{"compound": "a-HfO2, initially bare, after adding HBr at 0.8 nm⁻²", "system": "recoil ejection of Br from the surface, primary knock-on atom Br in the topmost position, 1 Br–Hf bond to the slab, directed along the normal toward vacuum, 1.19 nm² cell, 0 K", "method": "RPBE on r2SCAN geometries", "remark": "not checked against measurements; a learned potential made the glass", "neutral Br removal energy at frozen geometry [eV]": 4.55}
{"compound": "(110)-oriented tungsten with 4.7 × 10¹⁴ hydrogen atoms/cm² added to its bare surface", "system": "recoil ejection of W from the surface, W given momentum along the outward surface normal, 10 W-W and 2 W-H bonds to the rest of the surface, Δz = 1.11 Å below the highest atom, 0.85 nm² cell, 0 K", "method": "PBEsol on r2SCAN geometries", "remark": "the same calculation in r2SCAN missed its lab check on differences between elements' cohesive energies; the free atom's calculated spin isn't the real one's", "neutral W removal energy at frozen geometry [eV]": 11.58}
{"compound": "(100) silicon substrate, originally bare with buckled dimers in a p(2×2) pattern, that has taken up 5.1 × 10¹⁴ F atoms cm⁻²", "system": "recoil ejection of SiF from the surface, COM kick to SiF along the outward normal, 3 Si-Si bonds to slab, group's Si at depth 1.51 Å from topmost atom, A_cell = 1.18 nm², T = 0 K", "method": "HSE06 on r2SCAN geometries", "remark": "the same calculation in r2SCAN missed its lab check on differences between elements' cohesive energies", "E_removal (neutral SiF to infinite separation, unrelaxed) [eV]": 6.23}
{"compound": "wurtzite-phase ZnO (10-10), bare prior to replacing O with 2 F (0.7 per square nanometre)", "system": "recoil ejection of ZnF from the surface, kick away from the surface along its normal, on ZnF as a whole incl. bridging ligands, 2 Zn-O, 1 Zn-F and 1 F-Zn anchoring bonds, Zn 1.36 Å below the topmost atom, 1.34 nm² cell, 0 K", "method": "HSE06 on r2SCAN geometries", "remark": "not checked against measurements", "E_removal (neutral ZnF to infinite separation, unrelaxed) [eV]": 6.48}
{"compound": "α-quartz SiO2(0001) with 9.7 geminal silanols per nm², then modified (added HF: 0.7 per nm²)", "system": "recoil ejection of SiF(OH) from the surface, kick along the outward normal to the group SiF(OH) as a whole, which has 2 Si-O bonds to the surface and whose Si lies 3.17 Å below the highest atom, 1.44 nm² cell at 0 K", "method": "RPBE on r2SCAN geometries", "remark": "not checked against measurements", "E_removal (neutral SiF(OH) to infinite separation, unrelaxed) [eV]": 9.59}
{"compound": "GaAs(100)-(2×2), ending in As-S pairs", "system": "recoil ejection of AsS from the surface, kick along the outward normal to the group AsS as a whole with ligands that it shared with its neighbours, which has 2 As-Ga and 2 S-Ga bonds to the surface and whose As is outermost, 1.28 nm² cell at 0 K", "method": "HSE06 on r2SCAN geometries", "remark": "not checked against measurements", "E_removal (neutral AsS to infinite separation, unrelaxed) [eV]": 7.18}
{"compound": "initially bare Cu(111), then modified (added S: 1.5 per nm²)", "system": "recoil ejection of S from the surface, kick along the outward normal to the S atom, which has 3 S-Cu bonds to the surface and is outermost, 0.66 nm² cell at 0 K", "method": "RPBE on r2SCAN geometries", "remark": "the same calculation in r2SCAN missed its lab check on differences between elements' cohesive energies", "neutral S removal energy at frozen geometry [eV]": 3.94}
{"compound": "AlN(0001), with OH on three in four of the top Al atoms and H2O on the rest", "system": "recoil ejection of N from the surface, kick along the outward normal to the N atom, which has 4 N-Al bonds to the surface and lies 2.87 Å below the highest atom, 1.00 nm² cell at 0 K", "method": "HSE06 on r2SCAN geometries", "remark": "not checked against measurements", "neutral N removal energy at frozen geometry [eV]": 11.29}
{"compound": "reconstructed bare monoclinic ZrO2(001)", "system": "recoil ejection of O from the surface, PKA: outermost O with 2 O–Zr bonds to the surface, direction: outward normal, cell: 1.07 nm², temperature: 0 K", "method": "DFT-r2SCAN", "remark": "not checked against measurements", "neutral O removal energy at frozen geometry [eV]": 9.36}
{"compound": "initially bare TiN(100), then modified (N replaced by 3 F: 2.8 per nm²)", "system": "recoil ejection of F from the surface, kick along the outward normal to the F atom, which has 4 F-Ti bonds to the surface and lies 2.13 Å below the highest atom, 0.71 nm² cell at 0 K", "method": "PBEsol on r2SCAN geometries", "remark": "not checked against measurements", "neutral F removal energy at frozen geometry [eV]": 6.33}
{"compound": "(100)-oriented molybdenum with 2.5 × 10¹⁴ chlorine atoms/cm² added to its bare surface", "system": "recoil ejection of MoCl from the surface, kick along the outward normal to the group MoCl as a whole with ligands that it shared with its neighbours, which has 9 Mo-Mo and 1 Cl-Mo bonds to the surface and whose Mo lies 2.12 Å below the highest atom, 0.79 nm² cell at 0 K", "method": "RPBE on r2SCAN geometries", "remark": "the same calculation in r2SCAN missed its lab check on differences between elements' cohesive energies", "E_removal (neutral MoCl to infinite separation, unrelaxed) [eV]": 6.87}
{"compound": "initially bare Ge(100), with buckled dimers (p(2×2)), then modified (added Br: 4.7 per nm²)", "system": "recoil ejection of Br from the surface, kick along the outward normal to the Br atom, which has 1 Br-Ge bond to the surface and is outermost, 1.28 nm² cell at 0 K", "method": "HSE06 on r2SCAN geometries", "remark": "the same calculation in r2SCAN missed its lab check on differences between elements' cohesive energies", "neutral Br removal energy at frozen geometry [eV]": 2.99}
{"compound": "(100)-oriented aluminum with 0.8 × 10¹⁴ fluorine atoms/cm² added to its bare surface", "system": "recoil ejection of Al from the surface, Al given momentum along the outward surface normal, 8 Al-Al and 1 Al-F bonds to the rest of the surface, Δz = 1.16 Å below the highest atom, 1.27 nm² cell, 0 K", "method": "DFT-r2SCAN", "remark": "this method missed its lab check on differences between elements' cohesive energies", "neutral Al removal energy at frozen geometry [eV]": 4.48}
{"compound": "Cl-terminated Si0.5Ge0.5(100)-(2×1) (one Cl per dimer atom)", "system": "recoil ejection of GeCl from the surface, kick 50° from the outward normal at a random open azimuth to the group GeCl as a whole, which has 2 Ge-Ge and 1 Ge-Si bonds to the surface and whose Ge lies 2.05 Å below the highest atom, 1.22 nm² cell at 0 K", "method": "PBEsol on r2SCAN geometries", "remark": "not checked against measurements", "E_removal (neutral GeCl to infinite separation, unrelaxed) [eV]": 5.00}
{"compound": "hydroxylated anatase TiO2(001), with 4.7 terminal OH per nm²", "system": "recoil ejection of H from the surface, primary knock-on atom H in the topmost position, 1 H–O bond to the slab, directed along the normal toward vacuum, 1.28 nm² cell, 0 K", "method": "r2SCAN+rVV10 on r2SCAN geometries", "remark": "not checked against measurements", "neutral H removal energy at frozen geometry [eV]": 5.34}
{"compound": "fluorinated α-Al2O3(1-102) (terminal F 8.2 nm⁻², bridging F 8.2 nm⁻²)", "system": "recoil ejection of AlF from the surface, kick away from the surface along its normal, on AlF as a whole, 3 Al-O and 2 Al-F anchoring bonds, Al 1.57 Å below the topmost atom, 1.22 nm² cell, 0 K", "method": "DFT-r2SCAN", "remark": "not checked against measurements", "E_removal (neutral AlF to infinite separation, unrelaxed) [eV]": 11.06}
{"compound": "bare bixbyite In2O3(111)", "system": "recoil ejection of O from the surface, 50° off-normal (outward) kick at a random open azimuth on the outermost O atom, 3-fold O-In bonded to the surface, 1.78 nm² surface cell at 0 K", "method": "RPBE on r2SCAN geometries", "remark": "not checked against measurements; not converged with the k-mesh", "neutral O removal energy at frozen geometry [eV]": 5.28}
{"compound": "a-InGaZnO4, initially bare, after adding HBr at 0.9 nm⁻²", "system": "recoil ejection of Br from the surface, PKA: outermost Br with 2 Br–Zn bonds to the surface, direction: outward normal, cell: 1.16 nm², temperature: 0 K", "method": "RPBE on r2SCAN geometries", "remark": "not checked against measurements; not converged with the k-mesh; a learned potential made the glass", "neutral Br removal energy at frozen geometry [eV]": 3.57}
{"compound": "initially bare β-Si3N4(10-10), then modified (2 N replaced by 3 O: 3.0 per nm²)", "system": "recoil ejection of SiO from the surface, kick along the outward normal to the group SiO as a whole with ligands that it shared with its neighbours, which has 1 Si-N, 2 Si-O and 1 O-Si bonds to the surface and whose Si lies 1.04 Å below the highest atom, 1.32 nm² cell at 0 K", "method": "HSE06 on r2SCAN geometries", "remark": "not checked against measurements", "E_removal (neutral SiO to infinite separation, unrelaxed) [eV]": 15.62}
{"compound": "clean In0.5Ga0.5As(110) surface", "system": "recoil ejection of Ga from the surface, Ga recoil at polar 25° from the outward normal, random open azimuth, Ga 0.84 Å below the topmost atom with 3 bonds to surface As atoms, 1.46 nm² slab cell, 0 K", "method": "PBEsol on r2SCAN geometries", "remark": "not checked against measurements", "neutral Ga removal energy at frozen geometry [eV]": 6.08}